We ran r2SCAN meta-GGA on Ag2Au8Sn (No. 12) and found that its unscreened plasma energy of the conduction electrons is 6.32 eV, its smallest principal value of unscreened ħω_p is 5.85 eV, its −ε′/ε″ (633 nm) is 2.0, its total solar absorptance of an opaque surface is 22 %, its fraction of daylight transmitted by a 10-nm-thick film is 40 % and its spectral extent of optical hyperbolicity is 0.00 eV. We ran r2SCAN meta-GGA on MnRh4In3 (No. 123) and found that its unscreened plasma energy of the conduction electrons is 4.08 eV, its smallest principal value of unscreened ħω_p is 3.97 eV, its first (lowest) plasmon energy is 12.76 eV, its total solar absorptance of an opaque surface is 46 %, its fraction of daylight transmitted by a 10-nm-thick film is 26 % and its spectral extent of optical hyperbolicity is 0.00 eV. We ran r2SCAN meta-GGA on Ba3Zn3Si2 (No. 63) and found that its unscreened plasma energy of the conduction electrons is 1.85 eV, its smallest principal value of unscreened ħω_p is 1.37 eV, its first (lowest) plasmon energy is 10.18 eV, its total solar absorptance of an opaque surface is 54 %, its fraction of daylight transmitted by a 10-nm-thick film is 37 % and its spectral extent of optical hyperbolicity is 0.00 eV. When In5Bi2 (No. 12) is calculated with r2SCAN+rVV10, the unscreened plasma energy of the conduction electrons is 5.94 eV, the smallest principal value of unscreened ħω_p is 4.81 eV, the first (lowest) plasmon energy is 11.59 eV, the −ε′/ε″ (633 nm) is 0.73, the total solar absorptance of an opaque surface is 23 % and the fraction of daylight transmitted by a 10-nm-thick film is 13 %. We ran r2SCAN meta-GGA on Sc2ZnSb (Amm2) and found that its unscreened plasma energy of the conduction electrons is 3.25 eV, its smallest principal value of unscreened ħω_p is 2.50 eV, its first (lowest) plasmon energy is 14.76 eV, its total solar absorptance of an opaque surface is 54 %, its fraction of daylight transmitted by a 10-nm-thick film is 34 % and its spectral extent of optical hyperbolicity is 0.00 eV. When Sc5Co4Ni (No. 123) is calculated with r2SCAN meta-GGA, the unscreened plasma energy of the conduction electrons is 4.42 eV, the smallest principal value of unscreened ħω_p is 4.30 eV, the first (lowest) plasmon energy is 13.59 eV, the total solar absorptance of an opaque surface is 49 %, the fraction of daylight transmitted by a 10-nm-thick film is 30 % and the spectral extent of optical hyperbolicity is 0.00 eV. When Ni7Zn6Ge2 (No. 227) is calculated with r2SCAN meta-GGA, the unscreened plasma energy of the conduction electrons is 3.32 eV, the first (lowest) plasmon energy is 14.71 eV, the −ε′/ε″ (633 nm) is 0.54, the total solar absorptance of an opaque surface is 37 %, the fraction of daylight transmitted by a 10-nm-thick film is 41 % and the mean imaginary dielectric constant ε₂ due to interband transitions at wavelengths of 800 to 2500 nm is 46. We ran r2SCAN meta-GGA on Ag6Au5Sb (Immm) and found that its unscreened plasma energy of the conduction electrons is 5.99 eV, its smallest principal value of unscreened ħω_p is 5.09 eV, its −ε′/ε″ (633 nm) is 1.3, its total solar absorptance of an opaque surface is 22 %, its fraction of daylight transmitted by a 10-nm-thick film is 31 % and its spectral extent of optical hyperbolicity is 0.00 eV. When Sr2MgGa4Ge3 (P-4m2) is calculated with r2SCAN meta-GGA, the unscreened plasma energy of the conduction electrons is 3.84 eV, the smallest principal value of unscreened ħω_p is 3.26 eV, the first (lowest) plasmon energy is 13.15 eV, the total solar absorptance of an opaque surface is 38 %, the fraction of daylight transmitted by a 10-nm-thick film is 17 % and the spectral extent of optical hyperbolicity is 0.00 eV. When Ba2Pd3Ga4Ge (No. 115) is calculated with r2SCAN meta-GGA, the unscreened plasma energy of the conduction electrons is 3.81 eV, the smallest principal value of unscreened ħω_p is 1.93 eV, the first (lowest) plasmon energy is 11.83 eV, the −ε′/ε″ (633 nm) is 0.66, the total solar absorptance of an opaque surface is 35 % and the fraction of daylight transmitted by a 10-nm-thick film is 31 %. We ran r2SCAN meta-GGA on Yb2Pd3AuSi4 (No. 115) and found that its unscreened plasma energy of the conduction electrons is 4.23 eV, its smallest principal value of unscreened ħω_p is 4.11 eV, its first (lowest) plasmon energy is 16.02 eV, its −ε′/ε″ (633 nm) is 0.58, its total solar absorptance of an opaque surface is 38 % and its fraction of daylight transmitted by a 10-nm-thick film is 42 %. We ran r2SCAN meta-GGA on SrCa2Ga2Si2 (Immm) and found that its unscreened plasma energy of the conduction electrons is 2.69 eV, its smallest principal value of unscreened ħω_p is 1.21 eV, its first (lowest) plasmon energy is 0.79 eV, its interband transition threshold is 0.71 eV, its transparency bandwidth above the plasmon resonance is 0.00 eV and its total solar absorptance of an opaque surface is 59 %. When Mn3Fe (No. 63) is calculated with r2SCAN meta-GGA, the unscreened plasma energy of the conduction electrons is 3.09 eV, the smallest principal value of unscreened ħω_p is 2.44 eV, the total solar absorptance of an opaque surface is 41 %, the fraction of daylight transmitted by a 10-nm-thick film is 18 % and the mean imaginary dielectric constant ε₂ due to interband transitions at wavelengths of 800 to 2500 nm is 39. When Sc2Ti3Zn2 (R3m) is calculated with r2SCAN meta-GGA, the unscreened plasma energy of the conduction electrons is 1.79 eV, the first (lowest) plasmon energy is 14.15 eV, the total solar absorptance of an opaque surface is 42 %, the fraction of daylight transmitted by a 10-nm-thick film is 20 %, the spectral extent of optical hyperbolicity is 0.00 eV and the mean imaginary dielectric constant ε₂ due to interband transitions at wavelengths of 800 to 2500 nm is 40. When Mg2Pt5ZnB2 (No. 127) is calculated with r2SCAN meta-GGA, the unscreened plasma energy of the conduction electrons is 4.71 eV, the smallest principal value of unscreened ħω_p is 3.36 eV, the first (lowest) plasmon energy is 15.90 eV, the −ε′/ε″ (633 nm) is 0.15, the total solar absorptance of an opaque surface is 40 % and the fraction of daylight transmitted by a 10-nm-thick film is 25 %. We ran r2SCAN+rVV10 on La4PS3 (No. 221) and found that its unscreened plasma energy of the conduction electrons is 4.86 eV, its first (lowest) plasmon energy is 1.91 eV, its transparency bandwidth above the plasmon resonance is 0.00 eV, its total solar absorptance of an opaque surface is 48 %, its fraction of daylight transmitted by a 10-nm-thick film is 76 % and its mean imaginary dielectric constant ε₂ due to interband transitions at wavelengths of 800 to 2500 nm is 2.1.